HSE06 run on SnPd₅Mg₆ (#12) finished: density of states within about 0.4 eV of the Fermi energy = 0.299 states/eV per atom